Calculated properties

Al(CH3)F2* → AlF2* + CH3* on Pt(111) / non-spin-polarized r2SCAN+rVV10//rev-vdW-DF2 (remark: the same calculation in rev-vdW-DF2 missed its lab check; these minima needn't be the lowest) / forward barrier from the local minimum just before the transition state 0.097 eV / reverse barrier from the local minimum just after the transition state 0.454 eV
gaseous BiNi(thd)2(hfac)3, from the crystal with space group P-1, 2 formula units per primitive cell, an ordered model of a disordered crystal / rev-vdW-DF2 / dipole moment 13.09 D / mean Ni-O bond length 2.019 Å / mean Bi-O bond length 2.413 Å
diffusion of subsurface B toward the Al-terminated NiAl(100) surface, B_sub → B_ads at 1.5 atoms nm⁻², minimum-energy sites, subsurface site taken within the first 2.15 Å / r2SCAN+rVV10 on rescaled rev-vdW-DF2 geometries (remark: not checked against measurements; a host atom moved far off its site; metastable, as a structure with a displaced host atom lies lower; the saddle leads to a state with a displaced host atom) / overall barrier (without zero-point energy) 0.41 eV
rhombohedral Bi2Se3 [R-3m], point defect Pt_Bi / DD-RSH-CAM / distance from the Pt atom to its nearest neighbour, Se (charge +1) 2.52 Å / displacement of the Pt atom from the lattice site (charge +1) 0.34 Å / distance from the Pt atom to its nearest neighbour, Se (charge -1) 2.48 Å / displacement of the Pt atom from the lattice site (charge -1) 0.32 Å